Calculations on Ta₂TiC₂ (Immm) with PBEsol yield a near-Fermi-level density of states (DOS, window half-width ≈ 0.2 eV) of 0.472 states/eV per atom, an isotropic shear modulus μ (Hill approximation) of 125.9 GPa, a modulus of elasticity (Hill average) of 319.3 GPa, an isotropic Poisson ratio (VRH) of 0.268, a polycrystalline longitudinal sound velocity of 5.867 km s⁻¹ and a S-wave velocity of the polycrystalline material of 3.304 km s⁻¹. Calculations on Cd₇S₄Te₃ (R3m) with PET-OMat-S (machine-learned potential) yield a formation energy of -0.52 eV per atom. With GLLB-SC, we obtain for MgS₂ (Pnnm) (keeping the MgSe₂ lattice) a calculated E_gap of 3.20 eV. Calculations on HfCr2 (Fd-3m) with SG4 (remark: without LO-TO splitting) yield a top zone-centre optical mode of 363 1/cm.